Calculated properties

At the LAK on r2SCAN geometries level, an O atom (bonded to 1 Ga and 2 Zn; to 2 Ga and 1 Zn without the defect; 3.95 Å from the defect) at an O vacancy (charge +2; the missing O was bonded to 3 Ga; nearest metals Ga at 1.7 Å, Ga at 1.9 Å, Ga at 2.5 Å, Ga at 3.3 Å and Zn at 3.3 Å) in a-Ga-Zn-O (cation ratio Ga:Zn = 2:1) (remark: such values missed their lab check; a learned potential made the glass; includes a lasting rearrangement of the glass) shows a quadrupole coupling C_Q of ¹⁷O of 5.52 MHz.

At the r2SCAN meta-GGA level, Re on Ta's site next to a vacancy of Ta in θ-TaN (space group P-6m2) (in the lowest form on its migration path) (remark: a rival form or path lies close; not checked against measurements) shows a relaxation volume of -6.2 Å³.

At the transition-state theory with Eckart tunneling on ωB97M-V//ωB97X-D3(BJ) level, the gas-phase reaction SiH2INH2 + NH3 → SiH2(NH2)2 + HI (remark: this method missed its lab check on rates; a lower saddle may exist) shows a log10 of the rate constant in cm³ molecule⁻¹ s⁻¹ (100 °C, high-pressure limit) of -19.2, a log10 of the rate constant in cm³ molecule⁻¹ s⁻¹ (200 °C, high-pressure limit) of -18.1, a log10 of the rate constant in cm³ molecule⁻¹ s⁻¹ (300 °C, high-pressure limit) of -17.3 and a log10 of the rate constant in cm³ molecule⁻¹ s⁻¹ (400 °C, high-pressure limit) of -16.7.

At the RPBE//r2SCAN+rVV10 level, the reaction W* + CO(g) → W(CO)(g) at the added W atom (originally bonded to 4 W) on W(110) carrying one adatom (1.77 nm² surface cell) (remark: not checked against measurements) shows an overall reaction energy per atom removed of 5.34 eV.